Computed values

We ran r2SCAN+rVV10 on an inhibitor layer of benzoic acid (bound by PhCOOH → C7H5O2* + ½ H2) on clean (100) surface of TiN (A = 1.78 nm², θ = 0.6 molecules nm⁻²) (remark: its electronic state is in doubt) and found that its workfunction is 3.00 eV.